Computed values

According to r²SCAN, K₂Pt₃PuO₁₂ (R3̄m, No. 166) has an energy of formation of -1.21 eV/atom.
According to r²SCAN, Rb₃ZrF₇ (Cm, No. 8) has an energy of formation of -3.54 eV/atom.
At the r2SCAN+rVV10 level, CuC₈H₁₆S₄Br (I4, No. 79) shows an energy of formation of -0.14 eV/atom.
At the r²SCAN level, VNi4Ga (C2/m) shows an energy of formation of -0.24 eV/atom.
At the r²SCAN level, HfNiGa₂ (Cmcm, No. 63) shows an energy of formation of -0.58 eV/atom.
According to r²SCAN, Mg2CoZn (Imm2) has an energy of formation of 0.03 eV/atom.
According to r²SCAN, NaLiB₄O₇ (Fdd2, No. 43) has an energy of formation of -2.57 eV/atom.
At the r²SCAN level, NaOs₂F₁₁ (I4/mcm, No. 140) shows an energy of formation of -2.15 eV/atom.
According to r²SCAN, CaCuSn₂ (P2₁/m, No. 11) has an energy of formation of -0.40 eV/atom.
According to r²SCAN, Y₇Ni₁₆ (I4̄2m, No. 121) has an energy of formation of -0.37 eV/atom.
According to r²SCAN, BaRhZn (P-6m2) has an energy of formation of -0.33 eV/atom.
At the r2SCAN+rVV10 level, AsTeS₃ (P2₁/c, No. 14) shows an energy of formation of 0.03 eV/atom.
At the r2SCAN+rVV10 level, CsLiPtBr₆ (P312, No. 149) shows an energy of formation of -1.02 eV/atom.
At the r²SCAN level, Ti₄AlBi₂ (I4/mcm, No. 140) shows an energy of formation of -0.33 eV/atom.
According to r²SCAN, V₃Ni₂Rh₃ (Immm, No. 71) has an energy of formation of -0.32 eV/atom.
According to r²SCAN, LiZn₂GaSe₄ (I4̄2m, No. 121) has an energy of formation of -0.95 eV/atom.
At the r²SCAN level, Mn₂Pd₆Cu (P4₂/mnm, No. 136) shows an energy of formation of -0.34 eV/atom.
According to r2SCAN+rVV10, Ag3As11 (Cm) has an energy of formation of 0.04 eV/atom.
According to r²SCAN, Sc₂IrAgC (P4/mmm, No. 123) has an energy of formation of -0.60 eV/atom.
At the r²SCAN level, SrHfO3 (P4mm) shows an energy of formation of -3.61 eV/atom. Experimentally, SrHfO3 (monoclinic) has a formation enthalpy of -1783.6 kJ/mol (298 K).
At the r²SCAN level, HfNbRu2 (Pmma) shows an energy of formation of -0.54 eV/atom.
According to r2SCAN+U, quadruple perovskite LaCu₃Cr₄O₁₂ has an energy of formation of -1.97 eV/atom.
According to r²SCAN, LaPd₂SiH (Cmcm, No. 63) has an energy of formation of -0.86 eV/atom.
At the r2SCAN+rVV10 level, Bi2Po3 (R-3m) shows an energy of formation of -0.16 eV/atom.
According to r²SCAN, Rb₂CeNpO₆ (Fm3̄m, No. 225) has an energy of formation of -2.97 eV/atom.
At the r²SCAN level, LaNiAuGe2 (P4/nmm) shows an energy of formation of -0.72 eV/atom.
At the r2SCAN+rVV10 level, Cs₆HfS₄ (P6₃mc, No. 186) shows an energy of formation of -1.32 eV/atom.
According to r²SCAN, Mg2Pt9Au (P4/mmm) has an energy of formation of -0.41 eV/atom.
According to r²SCAN, K2PdPuO6 (I4/mmm) has an energy of formation of -1.81 eV/atom.
According to r²SCAN, Cs₂Ca(SeO₃)₂ (R3̄m, No. 166) has an energy of formation of -1.81 eV/atom.
According to r²SCAN, NaB3O3(OH)4 (C2/c) has an energy of formation of -1.97 eV/atom.
At the r²SCAN level, YPd₅Si₂ (Immm, No. 71) shows an energy of formation of -0.80 eV/atom.